DFT results

fluorite-type cobalt disilicide (Fm-3m), (111) plane strained biaxially by +2% by DFT (PBEsol) → ρ_0λ within the basal plane 9.550 10⁻¹⁶ Ω m², ρλ along the c-axis 9.180 10⁻¹⁶ Ω m², strain energy 11.30 meV/atom, mean in-plane stress (negative in compression) 6.848 GPa
BaCaGa (I4mm) by r2SCAN meta-GGA → ρ_0λ within the basal plane 17.73 10⁻¹⁶ Ω m², ρλ along the c-axis 30.40 10⁻¹⁶ Ω m²
NbPt2Al (P4/mmm) by r2SCAN meta-GGA → ρ_0λ within the basal plane 8.099 10⁻¹⁶ Ω m², ρλ along the c-axis 13.99 10⁻¹⁶ Ω m²
TiCuAl2 (P4/mmm) by r2SCAN meta-GGA → ρ_0λ within the basal plane 15.55 10⁻¹⁶ Ω m², ρλ along the c-axis 9.948 10⁻¹⁶ Ω m²
TaRh2Al (I4/mmm) by r2SCAN meta-GGA → ρ_0λ within the basal plane 30.25 10⁻¹⁶ Ω m², ρλ along the c-axis 15.53 10⁻¹⁶ Ω m²
CuAl3 (P-3m1) by SG4 → ρ_0λ within the basal plane 7.727 10⁻¹⁶ Ω m², ρλ along the c-axis 6.835 10⁻¹⁶ Ω m²
fcc platinum, (111) plane strained biaxially by +2.25% by r2SCAN meta-GGA → ρ_0λ within the basal plane 4.173 10⁻¹⁶ Ω m², ρλ along the c-axis 3.096 10⁻¹⁶ Ω m², strain energy 11.73 meV/atom, mean in-plane stress (negative in compression) 5.670 GPa
TiVN (P4/mmm) by r2SCAN meta-GGA → ρ_0λ within the basal plane 9.151 10⁻¹⁶ Ω m², ρλ along the c-axis 8.780 10⁻¹⁶ Ω m²
Hf3AuCu2 (P4/mmm) by DFT (PBEsol) → ρ_0λ within the basal plane 10.85 10⁻¹⁶ Ω m², ρλ along the c-axis 23.70 10⁻¹⁶ Ω m², Poisson's ratio (Hill) 0.419, polycrystalline P-wave velocity 3.620 km/s, polycrystalline transverse sound velocity 1.352 km/s, elastic Debye temperature θ_D 177.1 K
CaPtAl2 (R3m), lattice fixed to that of BaPtAl2 by DFT (PBEsol) → ρ_0λ within the basal plane 14.21 10⁻¹⁶ Ω m², ρλ along the c-axis 14.37 10⁻¹⁶ Ω m²
TiCu2Sn (I4/mmm), lattice fixed to that of TiPd2Sn by r2SCAN meta-GGA → ρ_0λ within the basal plane 12.56 10⁻¹⁶ Ω m², ρλ along the c-axis 11.00 10⁻¹⁶ Ω m²
B2 ruthenium aluminide, [111] axis strained by -4.5%, remaining dimensions unchanged by r2SCAN-L → ρ_0λ within the basal plane 5.529 10⁻¹⁶ Ω m², ρλ along the c-axis 5.495 10⁻¹⁶ Ω m², strain energy 37.91 meV/atom, uniaxial stress (+ tensile, − compressive) -21.43 GPa
Zr2Nb (I4/mmm), lattice fixed to that of Ta2Nb by BEEF-vdW → ρ_0λ within the basal plane 4.485 10⁻¹⁶ Ω m², ρλ along the c-axis 7.202 10⁻¹⁶ Ω m²
Sc3S2 (R-3m) by DFT (PBEsol) → ρ_0λ within the basal plane 22.75 10⁻¹⁶ Ω m², ρλ along the c-axis 18.26 10⁻¹⁶ Ω m², Poisson's ratio (Hill) 0.272, polycrystalline P-wave velocity 6.612 km/s, polycrystalline transverse sound velocity 3.702 km/s, elastic Debye temperature θ_D 460.8 K
CdZr (P4/nmm) by DFT (PBEsol) → ρ_0λ within the basal plane 11.06 10⁻¹⁶ Ω m², ρλ along the c-axis 16.49 10⁻¹⁶ Ω m²
In2NAs (P-4m2), (001) plane strained biaxially by -2.4% by DFT (PBEsol) → ρ_0λ within the basal plane 33.19 10⁻¹⁶ Ω m², ρλ along the c-axis 93.75 10⁻¹⁶ Ω m², strain energy 7.363 meV/atom, mean in-plane stress (negative in compression) -2.300 GPa
PtIrNi2Si2 (P3m1) by DFT (PBEsol) → ρ_0λ within the basal plane 13.46 10⁻¹⁶ Ω m², ρλ along the c-axis 15.30 10⁻¹⁶ Ω m², Poisson's ratio (Hill) 0.369, polycrystalline P-wave velocity 4.625 km/s, polycrystalline transverse sound velocity 2.108 km/s, elastic Debye temperature θ_D 301.7 K
Au2ZnSb (R3m) by r2SCAN meta-GGA → ρ_0λ within the basal plane 10.17 10⁻¹⁶ Ω m², ρλ along the c-axis 18.30 10⁻¹⁶ Ω m²
TiV2CN2 (I4mm) by DFT (PBEsol) → ρ_0λ within the basal plane 5.049 10⁻¹⁶ Ω m², ρλ along the c-axis 30.78 10⁻¹⁶ Ω m², Poisson's ratio (Hill) 0.241, polycrystalline P-wave velocity 9.830 km/s, polycrystalline transverse sound velocity 5.741 km/s, elastic Debye temperature θ_D 916.0 K
Ni2AuSi (P4/mmm) by r2SCAN meta-GGA → ρ_0λ within the basal plane 8.284 10⁻¹⁶ Ω m², ρλ along the c-axis 12.75 10⁻¹⁶ Ω m²
NbHfC (P3m1) by DFT (PBEsol) → ρ_0λ within the basal plane 8.140 10⁻¹⁶ Ω m², ρλ along the c-axis 9.226 10⁻¹⁶ Ω m²
ordered HfTa0.5Nb0.5Ge (P-4m2) by DFT (PBEsol) → ρ_0λ within the basal plane 15.70 10⁻¹⁶ Ω m², ρλ along the c-axis 29.88 10⁻¹⁶ Ω m², Poisson's ratio (Hill) 0.353
Ti2SiSb3 (P-4m2) by DFT (PBEsol) → ρ_0λ within the basal plane 17.82 10⁻¹⁶ Ω m², ρλ along the c-axis 86.47 10⁻¹⁶ Ω m², Poisson's ratio (Hill) 0.213, polycrystalline P-wave velocity 5.433 km/s, polycrystalline transverse sound velocity 3.280 km/s, elastic Debye temperature θ_D 402.5 K
Nb2IrPd (P4/mmm) by r2SCAN meta-GGA → ρ_0λ within the basal plane 6.070 10⁻¹⁶ Ω m², ρλ along the c-axis 9.930 10⁻¹⁶ Ω m²
TiIn (P4/mmm) by DFT (PBEsol) → ρ_0λ within the basal plane 10.16 10⁻¹⁶ Ω m², ρλ along the c-axis 15.34 10⁻¹⁶ Ω m²
LaCu2B2C (I4/mmm) by DFT (PBEsol) → ρ_0λ within the basal plane 10.87 10⁻¹⁶ Ω m², ρλ along the c-axis 11.69 10⁻¹⁶ Ω m², Poisson's ratio (Hill) 0.300, polycrystalline P-wave velocity 5.787 km/s, polycrystalline transverse sound velocity 3.093 km/s, elastic Debye temperature θ_D 447.6 K
MgLaPd2Si (I-4m2) by DFT (PBEsol) → ρ_0λ within the basal plane 11.18 10⁻¹⁶ Ω m², ρλ along the c-axis 29.29 10⁻¹⁶ Ω m², Poisson's ratio (Hill) 0.450, polycrystalline P-wave velocity 4.090 km/s, polycrystalline transverse sound velocity 1.231 km/s, elastic Debye temperature θ_D 155.6 K
Rh3Cu (P4/mmm) by r2SCAN meta-GGA → ρ_0λ within the basal plane 5.603 10⁻¹⁶ Ω m², ρλ along the c-axis 8.364 10⁻¹⁶ Ω m²
SrZn2InSi (I4mm) by DFT (PBEsol) → ρ_0λ within the basal plane 17.62 10⁻¹⁶ Ω m², ρλ along the c-axis 47.77 10⁻¹⁶ Ω m², Poisson's ratio (Hill) 0.238, polycrystalline P-wave velocity 4.410 km/s, polycrystalline transverse sound velocity 2.587 km/s, elastic Debye temperature θ_D 310.6 K
Ir3Pt (P4/mmm) by r2SCAN meta-GGA → ρ_0λ within the basal plane 4.263 10⁻¹⁶ Ω m², ρλ along the c-axis 6.406 10⁻¹⁶ Ω m²
SrCa (R-3m), on the lattice of BaCa by r2SCAN meta-GGA → ρ_0λ within the basal plane 13.24 10⁻¹⁶ Ω m², ρλ along the c-axis 15.91 10⁻¹⁶ Ω m²
HfGa2Al (I4/mmm) by r2SCAN meta-GGA → ρ_0λ within the basal plane 15.29 10⁻¹⁶ Ω m², ρλ along the c-axis 14.92 10⁻¹⁶ Ω m²